Computed values

| crystal | space group | experimental value | functional | remark | E_form [eV atom⁻¹] |
|---|---|---|---|---|---|
| Ta6HfC7 | Immm | - | PET-OMAD-S (machine-learned potential) | - | -0.75 |
| HfNbCN | R3m | - | SCAN | doubtful: it includes the strain energy of another functional's geometry | -1.23 |
| Sn4S5Se3 | Cm | - | PET-OMAD-S+D3(BJ) (machine-learned potential) | - | -0.50 |
| Ti4Nb4C5 | Cm | - | PBEsol | - | -0.72 |
| Nb3Ni3SnGeSi2 | Pm | - | rev-vdW-DF2 | - | -0.34 |
| WPtGe | P-62m | - | PBE | - | 0.11 |
| Ti2V3MoN6 | P3m1 | - | r²SCAN | doubtful: it includes the strain energy of another functional's geometry | -1.26 |
| BaS (barium sulfide) | F-43m | BaS (Fm-3m): formation enthalpy = -460 kJ/mol (298 K) | r²SCAN | - | -2.15 |
| NbPbSi2Ge4 | Pm | - | LDA | doubtful: it includes the strain energy of another functional's geometry | 0.19 |
| Ga2AlInN2As2 | P3m1 | - | PBE | - | 0.00 |
| Mg2Cd2Zn3Se7 | R3m | - | RPBE | - | -0.84 |
| AgSbSe2 | P3m1 | AgSbSe2 (Fm-3m): formation enthalpy = -91 kJ/mol (298 K, EMF) | AM05 | - | 0.01 |